Calculations on the S_{O}-Nb_{Hf} associate in monoclinic HfO2 (charge 0, spin 1/2, on the O site with 3 Hf at a mean 2.08 Å, about C1 symmetry, nucleus: O with 2 Hf at 2.07 to 2.08 Å and 1 Nb at 2.09 Å, 2.09 Å from the atom with the most spin) with r2SCAN on HSE06 geometries yield a net spin within the atom's Voronoi cell of 0.039 electrons. Calculations on interstitial Pt in 4H-SiC (space group P63mc) (4H polytype, charge +1, spin 1/2, about C1 symmetry, nucleus: Si with 4 C at 1.85 to 1.93 Å and 1 Pt at 2.53 Å, 1.87 Å from the atom with the most spin) with r2SCAN on HSE06 geometries yield a net spin within the atom's Voronoi cell of 0.009 electrons.